Computed values

r²SCAN predicts that LaAuCN$_{2}$ (P2$_{1}$/m) has a mass per unit volume of 7.34 g cm⁻³, a formation energy with respect to competing phases of 87 meV per atom and a cohesive energy of 5.70 eV per atom. r²SCAN gives Eu2IrGa (Amm2) a largest local moment of 6.83 Bohr magnetons, a magnetisation μ$_{0M}$ of 1.63 T, a magnitude of the spin polarisation P at the Fermi energy of 50 % and an energy change from FM to the most stable non-FM ordering of 19 meV per magnetic atom. r²SCAN+U gives ZnFe$_{2}$O$_{4}$ (I-42d) a mass per unit volume of 4.63 g cm⁻³ and a formation energy with respect to competing phases of 64 meV per atom. In the lab, ZnFe2O4 (spinel, Fd-3m) shows a density of 5.324 g/cm³ (X-ray density, synthetic). PBEsol+DMFT at 600 K, paramagnetic gives LiMnRuCl$_{6}$ (P312) (double counting: following, kelvin: 600) a DMFT band gap in the paramagnetic phase of 0.7 eV, a largest screened local moment along one axis from paramagnetic DMFT of 4.8 Bohr magnetons and a maximum DMFT instantaneous local moment √⟨m_z²⟩ of 4.85 Bohr magnetons. r²SCAN with spin-orbit coupling predicts that Cs4Pb9 (I4mm) has a valence-band-edge spin splitting calculated with r²SCAN of 52 meV, a Rashba spin-orbit coupling strength at the top of the valence band in r2SCAN of 0.58 eV Å, a r2SCAN share of the spin texture along one axis near the VBM of 50 %, an overall single-axis fraction of the VBM spin texture (r2SCAN) of 50 % and a spin splitting at the bottom of the conduction band with the r2SCAN meta-GGA of 127 meV. r²SCAN gives Hf$_{3}$Os$_{2}$IrGe$_{3}$ (Ima2) a mass per unit volume of 15.03 g cm⁻³, a formation energy with respect to competing phases of -9 meV per atom, a cohesive energy of 6.76 eV per atom and an electronic DOS g(E$_{F}$) of 0.27 per eV per atom. DD-RSH-CAM with spin-orbit coupling gives chalcopyrite CuAlS$_{2}$ a calculated bandgap energy of 4.01 eV. As measured, CuAlS2 (I-42d) has a band gap of 3.5 eV (chalcopyrite, 298 K). r²SCAN+rVV10 predicts that La$_{2}$TeO$_{6}$ (P2$_{1}$) (no spin) has an average volume per atom of 15.1 Å³ per atom. GGA-PBE predicts that Tb$_{3}$Ni$_{3}$Ga$_{2}$ (Cmcm) (remark: 4f levels left out) has a calculated bandgap energy of 0.00 eV. r²SCAN predicts that LaCoO$_{3}$ (P-1) has a total magnetic moment per atom of 0.40 μB per atom. When LaCoO3 (phase not stated) is measured, the saturation moment per atom is 0.14 μB (epitaxial film under tensile strain). r²SCAN gives PrInN$_{2}$ (Pna2$_{1}$) (remark: 4f moments left out) a total magnetic moment per atom of 0.00 μB per atom. r²SCAN+U predicts that HgZn$_{3}$CrCl$_{8}$ (C2) has a mass per unit volume of 3.77 g cm⁻³ and a formation energy with respect to competing phases of 45 meV per atom.